Simulation summary

According to r2SCAN+SOC, HfNb3C2N2 (space group Cm) has a near-Fermi-level density of states (DOS, window half-width ≈ 0.2 eV) of 0.362 states/eV per atom.

At the DFT (PBEsol) level, Mg₅Zr₄ (space group I4/mmm) shows a near-Fermi-level density of states (DOS, window half-width ≈ 0.2 eV) of 0.740 states/eV per atom, an arithmetic mean of the Voigt and Reuss shear moduli of 31.51 GPa, an isotropic Young's modulus in the Voigt–Reuss–Hill (VRH) scheme of 80.33 GPa, an elastic constant C11 of 98.45 GPa, an elastic constant C12 of 24.69 GPa and an elastic constant C13 of 52.92 GPa.

At the r2SCAN meta-GGA level, a neutral Zn vacancy (site 3 of 4) in MgHgZn4S6 (space group P3m1) (36-atom cell) shows an average nearest-neighbor outward relaxation at the defect site of 0.011 Å and a largest displacement of a host atom of 0.106 Å.

According to HSE06 hybrid DFT, the point defect Bi_Se (site 1 of 4) in a sheet of ordered Hf₀.₅Zr₀.₅SSe (sublattice concentration 1/12) (remark: doubtful: the k-mesh, or the interpolation on it, may be too coarse) has an E_vac − EF of 5.10 eV.

At the SG4 level, the (112̄0) facet of VWTaC₃ (space group P3m1) (4.6-Å-thick slab) shows a near-Fermi-level density of states (DOS, window half-width ≈ 0.2 eV) of 0.610 states/eV per atom.

According to DFT (PBEsol), the (110) facet of CsCl-type ZrCo (6.7-Å-thick slab) (remark: not the ground state) has an E_surf of 1.75 J m-2.

At the PET-OMat-S+D3(BJ) (machine-learned potential) level, the (010) facet of ordered Mg₀.₅Zn₀.₅O (space group Pmc2₁) (11.2-Å-thick slab) shows an E_surf of 1.53 J m-2.

At the MS-B86bl level, the (010) facet of ordered GaP₀.₅As₀.₅ (space group P2₁/m) (5.9-Å-thick slab) shows an ionisation energy of 4.86 eV.

According to HSE06 hybrid DFT, the (001) surface of CaPtGa2 (space group Cmcm) (3.5 Å film) (remark: doubtful) has an E_vac − EF of 3.38 eV.

At the SevenNet-0 (machine-learned potential) level, the point defect B_C (site 1 of 8) in Zr₃NbSi₄C₈ (space group Pm) (sublattice concentration 1/16) shows a ΔE_sub of 1.16 eV.

At the DFT-LDA level, the (001) facet of Pt₄NiCu₄ (space group I4/mmm) (5.5-Å-thick slab) (remark: doubtful: it includes the strain energy of another functional's geometry) shows an E_surf of 2.65 J m-2.

At the LDA+U level, the (010) surface of AgZnInTe3 (space group Cm) (6.7 Å film) (remark: doubtful: it includes the strain energy of another functional's geometry) shows an E_surf of 0.39 J m-2.

According to HSE06 hybrid DFT, a (100) film of TiPt8 (about 8 Å thick, with Pd for the outermost Pt) has a near-Fermi-level density of states (DOS, window half-width ≈ 0.2 eV) of 0.660 states/eV per atom.

At the r2SCAN meta-GGA level, Au₃SnSb₂ (space group Fmmm) shows a compression modulus of 84 GPa.

At the PET-OMAD-S (machine-learned potential) level, the point defect Nᵢ⁰ in ordered LaPt₂Ge₀.₅Si₁.₅ (space group P4̄m2) (30-atom host supercell, chemical potentials taken from the elemental phases) shows an energy of formation of 0.13 eV.

At the HSE06 hybrid DFT level, the (100) facet of Li₂AgAsS₄ (space group I4̄2m) (8.3-Å-thick slab) shows an E_surf of 0.47 J m-2.

At the PET-OMat-S (machine-learned potential) level, the (010) facet of NaNiO₂ (space group Pmmn) (11.3-Å-thick slab) shows an E_surf of 0.34 J m-2.

At the r2SCAN meta-GGA level, InAgGa₂S₄ (space group I4/m) shows a calculated bandgap of 0.42 eV.

According to r2SCAN meta-GGA, CeAgPb (space group P63mc) has a net magnetization of 0.35 Bohr magnetons per atom.

At the HSE06 hybrid DFT level, the (010) facet of MgCd₂STe₂ (space group Cm) (8.8-Å-thick slab) shows a calculated lowest direct bandgap of 2.748 eV.

According to AM05, ZrCrMo₅P₄ (space group Amm2) (remark: doubtful: it includes the strain energy of another functional's geometry) has a formation energy per atom of -0.66 eV atom⁻¹.

At the DFT (PBEsol) level, the point defect Be_Zn in orthorhombic ZnGeN₂ (space group Pna2₁) (sublattice concentration 1/8) shows a ΔE_sub of -1.30 eV.

According to r2SCAN meta-GGA, the point defect Al_Sn in In₄Sn (space group C2/m) (sublattice concentration 1/6) has a ΔE_sub of 0.14 eV.

According to HSE06 hybrid DFT, W substituting for Mo in Mo2RhCo (space group P4/mmm) (1 in 16) has a ΔE_sub of 0.01 eV.

According to r2SCAN meta-GGA, ordered Zn₀.₅Cd₀.₂₅Hg₀.₂₅Te₀.₇₅Se₀.₂₅ (space group Cm) has a harmonic average of the effective mass of holes over crystal directions of 0.169 m_0 and an E_mix (ref. Zn₂CdHgSe₄ and Zn₂CdHgTe₄, both I4̄2m) of 8.510 meV atom⁻¹.

According to r2SCAN meta-GGA, the point defect Hf_Au in L12-ordered Au₃Cu (doped with 16.7% hafnium) (remark: doubtful) has an atomic volume change ΔΩ/Ω0 of 3.119 %.

At the HSE06 hybrid DFT level, Co substituting for Ni (site 2 of 3) in Fe3Pt2Ni5 (space group P4/mmm) (20% Co) shows a near-Fermi-level density of states (DOS, window half-width ≈ 0.4 eV) of 0.359 states/eV per atom, a spin polarization near EF of -36.06 %, a net spin magnetization integrated over the cell of 15.72 Bohr magnetons and a largest local spin magnetic moment μ_spin of 3.392 Bohr magnetons.

At the PBEsol+SOC level, the point defect Mo_Al in Al₂O₃ (space group Pbcn) (doped with 12.5% molybdenum) (remark: doubtful: differences from other cells or methods may come from unequal k-meshes, smearings or other settings) shows a largest local spin magnetic moment μ_spin of 2.408 Bohr magnetons.

According to HISS, the point defect V_Pd⁰ (site 2 of 2) in Pd₂F₅ (space group P1̄) (supercell of 28 atoms) (remark: doubtful: the result may owe much to the strain of another method's geometry) has a near-Fermi-level density of states (DOS, window half-width ≈ 0.4 eV) of 0.184 states/eV per atom.

According to HSE06+D3(BJ), the point defect S_Se in skippenite (Bi₂Se₂Te) (sublattice concentration 1/14) has a ΔE_sub of 0.01 eV.

At the HSE06 hybrid DFT level, the (101̄1) facet of Ba₄Au₃ (space group R3̄m) (9.4-Å-thick slab) shows a calculated bandgap of 0.00 eV.

At the WC level, the (100) facet of TaVO₅ (space group P4/n) (13.6-Å-thick slab) shows an ionisation energy of 7.40 eV.